First-principles data

Within PBEsol, O substituting for C (site 4 of 6) in Ti2Ta2AlC3 (space group P3m1) (4.17% O) is found to have an electronic density of states near the Fermi level (within about 0.4 eV) of 0.309 states/eV per atom.
The (1 0 1) surface of FeCu$_{2}$Al$_{4}$ (space group I4/mmm, #139) (7.6-Å-thick slab) was studied in r2SCAN, where its surface formation energy equals 1.67 J m⁻².
Within r2SCAN+D3(BJ)-ATM, a chlorine-for-sulfur substitution (ClS) (next to 1 Ag, 2 Y and 1 Zr) in YAgZrS$_{4}$ (space group Imma, #74) (on 1 of 16 sublattice sites) is found to have a calculated maximum gap around the Fermi energy of 0.982 eV and a calculated energy gap between occupied and unoccupied states of 0.000 eV.
A calcium-for-yttrium substitution (CaY) in MgYScAl (space group F$\bar{4}$3m, #216) (on 1 of 8 sublattice sites) was studied in r2SCAN, where its lattice parameter a equals 7.161 angstrom, its average bond length at the dopant site (8 nearest neighbors) equals 3.112 angstrom and its change in cell volume per atom equals 0.501 %.
Within PBEsol, Zr6NbRh5 (space group Immm) (remark: without LO-TO splitting) is found to have a highest phonon wavenumber at q = 0 (without LO–TO splitting) of 218 cm-1.
Within PBEsol, the (0 1 0) surface of Ag$_{2}$AsS$_{3}$ (space group Imm2, #44) (17.1-Å-thick slab) is found to have a work function Φ of 5.47 eV.
Sb substituting for Zn (site 4 of 4) in HgZn2Te3 (space group Pm) (1 in 8) was studied in HSE06 (remark: doubtful), where its calculated maximum gap around the Fermi energy equals 0.387 eV.
Within PBEsol, the (10$\bar{1}$0) surface of YbAuIn (space group P$\bar{6}$2m, #189) (6.7-Å-thick slab) is found to have a surface formation energy of 1.12 J m⁻².
A phosphorus-for-selenium substitution (PSe) in BeSe (space group P4/nmm, #129) (on 1 of 16 sublattice sites) was studied in r2SCAN+D3(BJ), where its energy of substitution equals 2.53 eV.
Within PBEsol, the (001) surface of CaNiSi2 (space group Cmcm) (5.8 Å film) is found to have a calculated E$_{gap}$ of 0.00 eV.
Within PET-OMat-S (machine-learned potential), ordered Pt$_{3}$Ge$_{1.5}$Si$_{0.5}$ (space group Amm2, #38) is found to have a V/N of 16.2 A^3/atom.
Within r2SCAN+D3(BJ)-ATM, N substituting for As (6-fold site) in WAs2 (space group C2/m) (1 in 24) is found to have an energy of substitution of 1.41 eV.
A neutral Mg-on-Sn antisite in Mg2Au4CuSn (space group R-3m) (32-atom cell) was studied in PBEsol, where its electronic density of states near the Fermi level (within about 0.4 eV) equals 0.283 states/eV per atom.
Within HSE06, the (100) surface of Pt3Au2Cu4 (space group C2/m) (12.0 Å film) is found to have a calculated E$_{gap}$ of 0.00 eV.
Within r2SCAN, a gallium-for-germanium substitution (GaGe) (4-fold site) in ordered CaPd$_{2}$Sn$_{0.5}$Ge$_{1.5}$ (space group C222, #21) (on 1 of 9 sublattice sites) is found to have a lattice parameter a of 6.047 angstrom, a b of 6.059 angstrom, a c-axis length of 10.66 angstrom, an average bond length at the dopant site (4 nearest neighbors) of 2.661 angstrom and a change in cell volume per atom of -0.183 %.
Within HSE06, the (0 1 0) surface of Zr$_{2}$IrP (space group P2$_{1}$/m, #11) (5.7-Å-thick slab) is found to have a calculated E$_{gap}$ of 0.00 eV.
Within PBEsol, the (1 0 0) surface of Ti$_{2}$Ta$_{5}$ (space group I4/mmm, #139) (6.5-Å-thick slab) is found to have an electronic density of states near the Fermi level (within about 0.2 eV) of 1.206 states/eV per atom.
A neutral molybdenum vacancy defect (VMo) in ordered W$_{0.625}$Mo$_{0.375}$ (space group R32, #155) (32 atoms/cell) was studied in PBEsol, where its electronic density of states near the Fermi level (within about 0.4 eV) equals 0.589 states/eV per atom.
The (11$\bar{2}$0) surface of MgSn$_{4}$Te$_{5}$ (space group R$\bar{3}$m, #166) (8.8-Å-thick slab) was studied in HSE03 (remark: doubtful: it includes the strain energy of another functional's geometry), where its surface formation energy equals 0.17 J m⁻².
Within HSE06, neutral platinum on the calcium site (PtCa) in CaPtAl (space group Pbcm, #57) (24-site supercell, all Δμ = 0 relative to the elemental phases) (remark: doubtful: it includes the strain energy of another functional's geometry) is found to have a formation energy E$_{f}$ of 0.86 eV.
Within LDA, the (1 0 0) surface of Ga$_{8}$Al$_{3}$ (space group C2/m, #12) (12.8-Å-thick slab) (remark: doubtful: it includes the strain energy of another functional's geometry) is found to have a surface formation energy of 0.77 J m⁻².
The (100) surface of NbWB (space group Cmcm) (9.7 Å film) was studied in PBEsol, where its work function Φ equals 4.26 eV.
Within r2SCAN, the (1 0 0) surface of ordered Mg$_{0.25}$Zn$_{0.75}$O (space group I4/mmm, #139) (4.3-Å-thick slab) is found to have an electron affinity (EA) of 3.36 eV.
A chlorine-for-oxygen substitution (ClO) (site 3 of 4) in Ag$_{2}$CuAsO$_{4}$ (space group P1, #1) (on 1 of 16 sublattice sites) was studied in AM05 (remark: doubtful: it includes the strain energy of another functional's geometry), where its energy of substitution equals 0.91 eV.